Computed values

trigonal Ti2SnS3Se3 (P3m1)
functional: LAK
DOS within ~0.2 eV of E_F: 0.115 states/eV per atom

W5Al2C3 (R-3m)
functional: PET-OMat-S (machine-learned potential)
minimum optical phonon frequency ω_min at the Γ point (imaginary modes negative): 43.95 cm-1